Calculated properties

- CdZnNbVO<sub>7</sub> (#1), ε<sub>biax</sub> = -3% in the (001) plane: PBE longest center-to-vertex distance in the Nb coordination polyhedron 1.942 Å, lattice strain Δd/d<sub>0</sub> of the (001) planes 3.205 %